Relaxed structures from a DFT study of Sn on C's site at the 30° Shockley partial in C (Fd-3m)

They can include metastable forms and reference structures, such as a clean host or a free molecule. Learned potentials proposed many of the starting structures, and made any amorphous part.

The defect in the dipole's cell (C575Sn, charge -1, net moment 1 μB), relaxed in r2SCAN:
576
Lattice="13.4648 -12.3769 0.6472 12.7765 12.3769 -0.4994 0 0 10.0687" pbc="T T T"
C 7.853 5.909 -0.177
C 10.81 3.848 -0.055
C 16.61 4.39 -0.06
C 12.253 5.908 -0.055
C 16.602 5.919 -0.077
C 9.328 6.418 -0.111
C 18.047 6.441 -0.117
C 9.34 7.963 -0.097
C 10.813 8.484 -0.052
C 9.399 1.781 -0.021
C 13.766 1.801 0.022
C 10.845 2.307 -0.014
C 15.199 2.323 0.005
C 15.172 3.863 -0.032
C 12.263 4.366 -0.042
C 13.707 6.422 -0.048
C 13.716 7.962 -0.038
C 15.167 8.473 -0.044
C 10.848 10.033 -0.01
C 15.193 10.011 -0.011
C 12.331 10.547 0.023
C 8.114 -0.292 0.136
C 12.391 -0.262 0.092
C 16.668 -0.245 0.115
C 9.505 0.237 0.08
C 13.82 0.257 0.077
C 8.139 -1.852 0.209
C 16.813 -1.794 0.189
C 18.372 -4.366 0.31
C 6.732 -3.937 0.317
C 6.732 -2.453 0.306
C 5.274 -4.423 0.38
C 19.849 -3.838 0.375
C 19.843 -2.257 0.355
C 3.851 -1.858 0.467
C 21.383 -1.768 0.561
C 3.888 -0.281 0.557
C 2.511 0.252 0.618
C 20.203 0.486 0.719
C 2.632 1.816 0.738
C 25.901 -0.262 0.766
C 21.575 -0.175 0.812
C 24.495 0.267 0.796
C 4.13 2.317 0.802
C 4.16 3.862 0.863
C 21.672 2.436 1
C 21.68 3.942 1.021
C 5.641 4.356 0.977
C 7.117 6.441 1.042
C 20.23 1.962 1.079
C 8.605 3.838 1.139
C 18.769 4.448 1.148
C 18.769 5.954 1.134
C 6.026 -0.435 1.201
C 7.182 1.743 1.156
C 8.636 2.292 1.188
C 17.348 2.356 1.24
C 12.998 3.854 1.23
C 17.334 3.894 1.199
C 10.068 4.359 1.179
C 14.442 4.372 1.224
C 10.06 5.904 1.164
C 14.432 5.909 1.209
C 11.524 6.421 1.195
C 15.879 6.426 1.193
C 11.536 7.967 1.208
C 15.885 7.957 1.197
C 13 8.478 1.229
C 18.914 -0.193 1.298
C 11.652 0.251 1.341
C 15.964 0.266 1.346
C 11.589 1.793 1.272
C 15.926 1.816 1.278
C 13.029 2.313 1.267
C 13.037 10.021 1.267
C 14.496 10.537 1.273
C 11.762 -10.534 1.383
C 13.214 -10.023 1.385
C 13.242 -8.48 1.429
C 14.702 -7.972 1.447
C 13.228 -3.858 1.447
C 13.192 -2.319 1.417
C 10.284 -1.814 1.423
C 14.63 -1.801 1.413
C 10.223 -0.272 1.365
C 14.551 -0.256 1.361
C 7.346 0.203 1.353
C 10.351 -7.943 1.475
C 10.352 -6.417 1.486
C 14.711 -6.428 1.467
C 11.799 -5.907 1.464
C 16.174 -5.919 1.499
C 11.785 -4.372 1.456
C 16.163 -4.37 1.49
C 8.883 -3.877 1.501
C 17.627 -3.847 1.529
C 8.858 -2.343 1.469
C 17.595 -2.295 1.486
C 19.064 -1.738 1.512
C 19.114 -6.455 1.619
C 7.449 -5.922 1.573
C 7.446 -4.408 1.564
C 6.007 -1.907 1.552
C 20.589 -4.366 1.681
C 4.553 -3.911 1.662
C 4.571 -2.39 1.673
C 22.073 -3.871 1.784
C 22.103 -2.316 1.831
C 4.741 0.214 1.791
C 23.604 -1.815 1.902
C 1.798 -0.271 1.858
C 0.387 0.257 1.89
C 23.714 -0.247 2.023
C 22.279 0.296 2.082
C 4.866 1.765 2.057
C 22.363 1.867 2.197
C 6.384 2.246 2.303
C 6.383 3.821 2.285
C 20.954 4.435 2.304
C 7.853 5.914 2.336
C 19.519 2.401 2.383
C 19.505 3.924 2.372
C 7.856 4.351 2.355
C 16.603 5.922 2.444
C 9.325 6.424 2.399
C 18.048 6.448 2.404
C 9.337 7.978 2.41
C 9.391 1.779 2.499
C 13.768 1.801 2.543
C 18.105 1.844 2.484
C 10.842 2.304 2.505
C 15.201 2.323 2.525
C 10.809 3.845 2.461
C 15.173 3.864 2.487
C 12.263 4.365 2.476
C 16.612 4.39 2.46
C 12.253 5.907 2.462
C 13.708 6.422 2.469
C 13.719 7.962 2.479
C 10.814 8.485 2.462
C 15.173 8.474 2.473
C 10.854 10.029 2.506
C 15.207 10.015 2.504
C 12.33 10.544 2.536
C 13.923 -10.548 2.625
C 12.395 -0.262 2.613
C 16.746 -0.241 2.603
C 9.465 0.239 2.611
C 13.821 0.256 2.599
C 18.178 0.299 2.556
C 11.043 -10.013 2.668
C 15.391 -10.034 2.651
C 11.067 -8.471 2.709
C 15.425 -8.491 2.704
C 12.519 -7.963 2.699
C 12.525 -6.424 2.717
C 13.98 -5.913 2.721
C 9.613 -4.383 2.748
C 13.967 -4.371 2.714
C 11.052 -3.863 2.715
C 15.421 -3.856 2.727
C 11.021 -2.325 2.684
C 15.385 -2.313 2.692
C 8.116 -1.833 2.732
C 12.454 -1.805 2.663
C 16.836 -1.786 2.7
C 8.023 -0.301 2.664
C 16.898 -7.988 2.754
C 8.176 -6.428 2.806
C 16.909 -6.437 2.774
C 9.624 -5.912 2.758
C 18.379 -5.926 2.84
C 18.377 -4.361 2.825
C 6.712 -3.892 2.84
C 6.698 -2.35 2.828
C 5.271 -4.41 2.902
C 19.851 -3.831 2.89
C 19.853 -2.254 2.873
C 3.887 -1.858 2.981
C 21.381 -1.776 3.083
C 3.998 -0.301 3.061
C 2.566 0.245 3.115
C 2.647 1.811 3.248
C 25.884 -0.263 3.264
C 21.527 -0.218 3.286
C 24.464 0.264 3.292
C 4.137 2.309 3.314
C 4.164 3.86 3.376
C 21.67 2.4 3.5
C 21.678 3.921 3.529
C 5.642 4.355 3.491
C 20.242 0.429 3.607
C 20.244 1.894 3.615
C 18.777 5.936 3.64
C 7.117 6.44 3.556
C 7.159 1.736 3.682
C 8.629 2.286 3.707
C 17.376 2.34 3.747
C 8.601 3.835 3.655
C 12.998 3.853 3.748
C 17.347 3.879 3.709
C 10.067 4.356 3.693
C 14.443 4.371 3.741
C 18.783 4.414 3.652
C 10.06 5.9 3.676
C 14.433 5.909 3.727
C 11.524 6.419 3.711
C 15.879 6.424 3.711
C 11.538 7.964 3.723
C 15.884 7.955 3.717
C 13.002 8.477 3.743
C 16.006 0.266 3.847
C 11.59 1.793 3.788
C 15.946 1.811 3.787
C 13.031 2.313 3.784
C 13.041 10.019 3.779
C 14.5 10.537 3.784
C 11.752 -10.541 3.892
C 13.21 -10.026 3.897
C 13.239 -8.482 3.945
C 13.196 -2.318 3.932
C 10.285 -1.815 3.935
C 14.638 -1.8 3.927
C 10.23 -0.271 3.874
C 14.573 -0.257 3.868
C 18.945 -0.208 3.85
C 7.269 0.201 3.938
C 11.655 0.25 3.851
C 10.348 -7.954 3.99
C 14.701 -7.972 3.962
C 10.351 -6.423 4.002
C 14.71 -6.429 3.983
C 11.798 -5.91 3.981
C 16.174 -5.918 4.015
C 11.785 -4.373 3.973
C 16.165 -4.37 4.006
C 8.883 -3.879 4.012
C 13.23 -3.858 3.963
C 17.629 -3.848 4.045
C 8.859 -2.344 3.981
C 17.601 -2.296 4.002
C 19.069 -1.749 4.034
C 19.115 -6.456 4.133
C 7.45 -5.929 4.078
C 7.446 -4.412 4.069
C 20.591 -4.369 4.195
C 4.549 -3.915 4.186
C 4.561 -2.397 4.211
C 5.982 -1.904 4.164
C 22.076 -3.878 4.296
C 22.109 -2.327 4.344
C 23.613 -1.822 4.414
C 1.811 -0.272 4.354
C 4.662 0.22 4.375
C 0.401 0.257 4.381
C 5.971 -0.433 4.527
C 23.738 -0.256 4.519
C 22.315 0.284 4.528
C 4.845 1.774 4.586
C 22.375 1.856 4.691
C 6.376 2.257 4.823
C 6.379 3.822 4.803
C 20.954 4.428 4.817
C 19.524 2.396 4.916
C 19.508 3.913 4.891
C 7.854 4.349 4.871
C 7.852 5.907 4.851
C 9.329 6.412 4.908
C 18.051 6.431 4.917
C 9.344 7.95 4.915
C 9.399 1.781 5.013
C 18.112 1.835 5.006
C 10.844 2.307 5.021
C 15.21 2.319 5.038
C 10.81 3.848 4.978
C 15.178 3.86 5.001
C 12.263 4.366 4.993
C 16.618 4.382 4.973
C 12.253 5.907 4.979
C 16.606 5.914 4.958
C 13.707 6.422 4.986
C 13.716 7.961 4.997
C 10.818 8.477 4.976
C 15.167 8.473 4.991
C 10.859 10.023 5.02
C 15.193 10.011 5.023
C 12.34 10.542 5.049
C 13.928 -10.549 5.133
C 12.396 -0.263 5.127
C 16.751 -0.244 5.122
C 9.504 0.236 5.115
C 13.83 0.256 5.11
C 18.172 0.283 5.088
C 13.773 1.799 5.056
C 11.048 -10.018 5.179
C 15.394 -10.036 5.163
C 11.068 -8.475 5.224
C 15.426 -8.493 5.218
C 12.52 -7.965 5.215
C 12.525 -6.425 5.233
C 13.979 -5.914 5.237
C 13.967 -4.372 5.23
C 11.051 -3.863 5.232
C 15.42 -3.858 5.243
C 11.019 -2.324 5.2
C 15.387 -2.315 5.207
C 8.139 -1.853 5.244
C 12.455 -1.805 5.179
C 16.836 -1.79 5.215
C 8.114 -0.293 5.171
C 16.898 -7.991 5.269
C 8.176 -6.429 5.319
C 16.908 -6.439 5.29
C 9.623 -5.914 5.274
C 9.611 -4.383 5.264
C 18.375 -4.367 5.34
C 6.732 -2.454 5.341
C 18.378 -5.93 5.355
C 5.276 -4.428 5.415
C 6.732 -3.939 5.352
C 19.851 -3.841 5.405
C 19.855 -2.262 5.387
C 3.851 -1.857 5.501
C 21.398 -1.789 5.589
C 3.888 -0.28 5.591
C 21.595 -0.204 5.735
C 2.511 0.251 5.65
C 25.925 -0.265 5.761
C 24.537 0.259 5.783
C 2.632 1.815 5.771
C 4.129 2.315 5.836
C 4.158 3.859 5.896
C 21.676 2.407 6.01
C 21.679 3.921 6.042
C 5.639 4.352 6.01
C 7.113 6.429 6.072
C 6.025 -0.436 6.237
C 20.294 0.407 6.236
C 7.181 1.743 6.19
C 20.253 1.884 6.156
C 8.636 2.292 6.223
C 8.604 3.838 6.172
C 17.346 3.877 6.226
C 10.068 4.36 6.212
C 18.783 4.411 6.171
C 10.06 5.903 6.196
C 14.433 5.909 6.243
C 18.777 5.933 6.158
C 11.524 6.421 6.23
C 15.88 6.424 6.225
C 11.536 7.966 6.242
C 15.885 7.957 6.231
C 11.59 1.793 6.305
C 15.945 1.81 6.303
C 13.032 2.312 6.3
C 17.373 2.339 6.265
C 12.999 3.853 6.263
C 14.444 4.371 6.256
C 13 8.479 6.263
C 13.038 10.023 6.301
C 14.495 10.538 6.308
C 11.776 -10.539 6.401
C 13.219 -10.023 6.409
C 13.196 -2.318 6.448
C 14.638 -1.801 6.442
C 10.224 -0.273 6.399
C 14.572 -0.257 6.383
C 18.953 -0.216 6.37
C 7.345 0.203 6.388
C 11.654 0.25 6.373
C 16.002 0.264 6.363
C 13.243 -8.481 6.46
C 10.35 -7.952 6.505
C 14.702 -7.973 6.479
C 10.351 -6.423 6.517
C 14.71 -6.43 6.499
C 11.798 -5.91 6.497
C 16.171 -5.923 6.531
C 11.785 -4.374 6.489
C 16.161 -4.374 6.522
C 8.882 -3.881 6.535
C 13.23 -3.859 6.479
C 8.858 -2.344 6.503
C 17.596 -2.306 6.517
C 10.284 -1.815 6.457
C 19.059 -1.773 6.55
C 7.451 -5.933 6.604
C 7.446 -4.414 6.597
C 17.622 -3.859 6.561
C 6.006 -1.907 6.587
C 19.11 -6.464 6.651
C 20.581 -4.392 6.708
C 4.553 -3.913 6.694
C 4.57 -2.39 6.707
C 22.087 -3.921 6.787
C 22.104 -2.405 6.833
C 4.738 0.214 6.827
C 22.538 0.38 6.821
C 23.62 -1.828 6.928
C 1.795 -0.27 6.891
C 0.385 0.26 6.918
C 23.814 -0.247 6.998
C 4.864 1.764 7.092
C 22.426 1.87 7.166
C 6.383 2.245 7.338
C 6.381 3.819 7.32
C 20.954 4.42 7.337
C 19.503 3.917 7.415
C 7.855 4.349 7.39
C 7.852 5.909 7.372
C 9.327 6.419 7.435
C 18.049 6.443 7.431
C 9.341 7.964 7.445
C 9.391 1.78 7.533
C 18.096 1.84 7.526
C 10.842 2.305 7.539
C 19.506 2.395 7.455
C 10.808 3.847 7.496
C 15.175 3.862 7.517
C 12.263 4.366 7.51
C 16.614 4.387 7.488
C 12.253 5.908 7.497
C 16.605 5.919 7.473
C 13.707 6.423 7.503
C 13.718 7.964 7.514
C 10.813 8.484 7.499
C 15.172 8.475 7.507
C 10.854 10.035 7.541
C 15.205 10.016 7.539
C 12.397 -0.262 7.641
C 16.739 -0.244 7.639
C 9.466 0.239 7.644
C 13.826 0.256 7.624
C 18.16 0.295 7.614
C 13.77 1.8 7.571
C 15.204 2.321 7.553
C 12.328 10.549 7.574
C 13.921 -10.548 7.656
C 11.066 -9.993 7.692
C 15.388 -10.036 7.685
C 11.076 -8.464 7.74
C 15.422 -8.494 7.738
C 12.524 -7.958 7.732
C 12.527 -6.422 7.75
C 13.967 -4.372 7.747
C 11.052 -3.864 7.748
C 11.021 -2.325 7.716
C 15.384 -2.316 7.724
C 12.455 -1.806 7.694
C 16.832 -1.792 7.733
C 8.023 -0.301 7.698
C 16.893 -7.995 7.788
C 8.177 -6.437 7.837
C 16.901 -6.449 7.809
C 9.623 -5.917 7.791
C 13.98 -5.912 7.754
C 9.613 -4.386 7.781
C 15.419 -3.859 7.76
C 8.116 -1.834 7.765
C 18.364 -5.946 7.874
C 5.271 -4.413 7.93
C 18.354 -4.4 7.859
C 6.712 -3.894 7.872
C 19.805 -3.894 7.923
C 6.699 -2.351 7.861
C 19.806 -2.363 7.907
C 3.885 -1.857 8.016
C 21.324 -2.097 8.056
C 3.993 -0.301 8.097
Sn 21.316 -0.184 8.186
C 2.557 0.246 8.153
C 25.885 -0.256 8.307
C 24.476 0.28 8.333
C 2.642 1.811 8.284
C 4.134 2.308 8.349
C 4.161 3.857 8.412
C 5.64 4.351 8.528
C 21.66 2.4 8.577
C 21.676 3.918 8.569
C 7.114 6.431 8.597
C 7.159 1.736 8.717
C 8.629 2.286 8.742
C 8.601 3.836 8.691
C 17.337 3.889 8.742
C 10.067 4.358 8.73
C 18.772 4.438 8.685
C 10.059 5.904 8.716
C 18.771 5.947 8.669
C 11.523 6.422 8.747
C 15.878 6.425 8.743
C 15.883 7.955 8.749
C 11.59 1.794 8.821
C 15.931 1.814 8.821
C 20.161 1.975 8.755
C 13.03 2.313 8.816
C 17.354 2.351 8.785
C 12.998 3.854 8.78
C 14.443 4.372 8.773
C 14.432 5.909 8.76
C 11.535 7.967 8.76
C 12.999 8.48 8.78
C 13.036 10.025 8.817
C 14.496 10.539 8.822
C 11.755 -10.528 8.929
C 13.21 -10.021 8.933
C 10.23 -0.271 8.906
C 14.559 -0.256 8.898
C 11.656 0.251 8.882
C 15.978 0.266 8.882
C 13.241 -8.478 8.98
C 10.35 -7.953 9.026
C 14.7 -7.972 8.997
C 10.35 -6.422 9.036
C 14.709 -6.43 9.019
C 11.798 -5.909 9.015
C 16.169 -5.923 9.05
C 11.784 -4.373 9.007
C 16.157 -4.377 9.043
C 8.883 -3.879 9.045
C 13.229 -3.859 8.997
C 8.86 -2.344 9.014
C 13.193 -2.319 8.966
C 17.581 -2.312 9.042
C 10.286 -1.815 8.968
C 14.633 -1.802 8.96
C 18.773 -0.187 8.953
C 7.27 0.201 8.972
C 7.45 -5.928 9.11
C 7.446 -4.412 9.102
C 17.615 -3.862 9.082
C 19.033 -1.77 9.079
C 19.11 -6.464 9.171
C 20.581 -4.391 9.238
C 4.549 -3.915 9.217
C 4.56 -2.397 9.243
C 5.982 -1.904 9.197
C 19.951 0.569 9.277
C 22.081 -3.906 9.354
C 22.095 -2.372 9.38
C 23.6 -1.812 9.45
C 1.801 -0.27 9.398
C 4.661 0.22 9.41
C 0.384 0.261 9.432
C 5.971 -0.433 9.559
C 23.751 -0.226 9.6
C 4.844 1.774 9.621
C 22.428 0.397 9.79
C 22.402 1.906 9.794
C 6.379 3.822 9.839
C 6.376 2.257 9.858
C 19.479 3.987 9.943
C 7.855 4.35 9.909
C 20.949 4.447 9.86
C 19.469 2.522 9.98
C 18.054 1.873 10.058
C 13.921 -10.547 10.174
C 11.059 -9.985 10.23
C 15.391 -10.036 10.201
C 11.019 -2.323 10.234
C 15.375 -2.32 10.245
C 12.453 -1.805 10.213
C 18.028 0.282 10.155
C 11.077 -8.459 10.264
C 15.424 -8.492 10.254
C 12.524 -7.956 10.252
C 16.897 -7.992 10.305
C 12.528 -6.421 10.269
C 16.907 -6.44 10.326
C 9.624 -5.908 10.309
C 13.979 -5.912 10.273
C 9.612 -4.38 10.298
C 13.965 -4.373 10.266
C 11.051 -3.861 10.266
C 15.415 -3.861 10.28
C 8.177 -6.418 10.355
C 18.377 -5.93 10.393
